First-principles data

When the aqueous cleavage of the Ge-H bond of GeH(GeH3)2-H (a cluster model of germanium) by F⁻ with NH4⁺ (3 extra explicit H2O, [preassociated etchant] = 1 M, direct route, no adduct) is calculated with r2SCAN-D4/SMD//B3LYP-D4 (remark: this method missed its lab check; the change with temperature is unreliable; ωB97M-V's barriers for Ge and SiGe are far above those from measured etch rates), the log10 of the Eyring rate constant per bond (s⁻¹) at 80 °C and 1 M preassociated etchant is -8.5.
We ran ωB97M-V/C-PCM//B3LYP-D4 on HF/H₃O⁺-mediated cleavage of the Nb–N bond in aqueous solution (oxidised niobium nitride surface modelled as a NbO(OH)₂-NHNbO(OH)₂ cluster) (with 3 extra waters treated explicitly, 1 mol L⁻¹ preassembled etchant, metal first coordinates the incoming group) (remark: this method missed its lab check; the change with temperature is unreliable; the metal has fewer neighbors than in many solids, so may react far more easily than its film; the metal may hold too few waters; ωB97M-V's barriers on metals are below measured ones; forms with a further bridge, which can be much lower, were left out) and found that its log10 of the Eyring rate constant per bond (s⁻¹) at 80 °C and 1 M preassociated etchant is 5.0.
When the aqueous cleavage of the Si-O bond of SiF2-O in the ring SiF2O(SiH2O)4 (a cluster model of SiO2) by HF with H3O⁺ (explicit solvation by 3 extra waters, 1 molar etchant in preassociated form, associative channel) is calculated with r2SCAN-D4/SMD//B3LYP-D4 (remark: this method missed its lab check; the change with temperature is unreliable), the log10 of the Eyring rate constant per bond (s⁻¹) at 80 °C and 1 M preassociated etchant is 3.6.
We ran PBE0-D3(BJ)/SMD//B3LYP-D4 on the aqueous cleavage of the Si-C bond of Si(CH2SiH3)F2-CH2SiH3 (a cluster model of SiC or SiCO) by HF2⁻ (3 further explicit waters, etchant at 1 mol/L, associative path) (remark: this method missed its lab check; the change with temperature is unreliable) and found that its base-10 logarithm of the per-bond Eyring rate in s⁻¹ at 80 °C and an etchant concentration of 1 mol L⁻¹ is -10.1.
When the aqueous cleavage of the Si-O bond of Si(CH=CH2)(OH)2-OSiH3 (a cluster model of a low-k film or a silane's monolayer) by F⁻ (3 further explicit waters, etchant at 1 mol/L, associative path) is calculated with PBE0-D3(BJ)/SMD//B3LYP-D4 (remark: this method missed its lab check; the change with temperature is unreliable), the base-10 logarithm of the per-bond Eyring rate in s⁻¹ at 80 °C and an etchant concentration of 1 mol L⁻¹ is 2.0.
When aqueous-phase HF attack on a Ge(GeH₃)(OH)₂–H cluster representing germanium with cleavage of the Ge–H bond (3 additional explicit H₂O, etchant at 1 mol L⁻¹, associative reaction path) is calculated with ωB97M-V/C-PCM//B3LYP-D4 (remark: this method missed its lab check; the change with temperature is unreliable; ωB97M-V's barriers for Ge and SiGe are far above those from measured etch rates), the base-10 logarithm of the per-bond Eyring rate in s⁻¹ at 80 °C and an etchant concentration of 1 mol L⁻¹ is -5.5.
When the aqueous cleavage of the Si-O bond of Si(C(CH3)3)(OH)2-OSiH3 (a cluster model of a low-k film or a silane's monolayer) by OH⁻ (3 additional explicit H₂O, etchant at 1 mol L⁻¹, associative reaction path) is calculated with LC-ωPBE-D3(BJ)/SMD//B3LYP-D4 (remark: this method missed its lab check; the change with temperature is unreliable), the base-10 logarithm of the per-bond Eyring rate in s⁻¹ at 80 °C and an etchant concentration of 1 mol L⁻¹ is 0.4.
When the Ge–H bond-breaking reaction of SiGe with HF in aqueous media (cluster model: Ge(SiH₃)F₂–H) (3 additional explicit H₂O, etchant at 1 mol L⁻¹, associative reaction path) is calculated with PBE0-D3(BJ)/SMD//B3LYP-D4 (remark: this method missed its lab check; the change with temperature is unreliable; ωB97M-V's barriers for Ge and SiGe are far above those from measured etch rates), the base-10 logarithm of the per-bond Eyring rate in s⁻¹ at 80 °C and an etchant concentration of 1 mol L⁻¹ is -5.0.